Simulation summary

F on O's site in amorphous InGaZnO4, charge +1, as a fluoride ion, with F bonded to Ga at 1.89 Å, In at 2.29 Å, Zn at 2.42 Å | DFT (r2SCAN) (remark: a learned potential made the glass) | highest harmonic LVM wavenumber of the defect in a rigid host 414 1/cm | Bader charge of that F -0.79 e